Crystal; Symmetry; Case; Functional; Remark; Softest optical mode frequency at q = 0 (negative if unstable) [cm⁻¹]
tin titanium hydride (SnTiH₆); Fm-3m; -; LDA; -; -358.5
UBC; Cmcm; (001) biaxial strain, ε = +0.8%; r²SCAN; -; 127.3
S; I4/mmm; at 2 GPa; optPBE-vdW; -; 189.7
strontium cobalt nickel oxide (SrCoNi₃O₈); R-3m; -; CHGNet 0.3.0 (machine-learned potential); -; 51.98
SrGaSiH; P3m1; (10-10) biaxial strain, ε = +2.4%; PBE0; -; 116.2
ordered Hg₀.₅Mg₀.₅S; R3m; -; PET-OMat-S (machine-learned potential); -; 45.56
BaMg₂Si₂O₇; C2/c; -; r²SCAN; -; 54.30
C₄H₅N₃O₂; P1; pressure: 1.5 GPa; rVV10; doubtful: it relaxed to a cell whose proportions differ from the given one's by over 8%; 99.26
hafnium tantalum nitride (HfTa₄N₄); I4/m; -; PET-OMat-S (machine-learned potential); -; 76.70
intermetallic NiCu₂Sn₄; C2/m; -; PET-OMat-S (machine-learned potential); -; 50.69
intermetallic CoAg₃; Pm-3m; -; PET-OMat-S (machine-learned potential); -; 100.3
barium manganese arsenide (BaMnAs); P4/nmm; -; SevenNet-0 (machine-learned potential); doubtful: it relaxed to a cell whose proportions differ from the given one's by over 8%; 38.92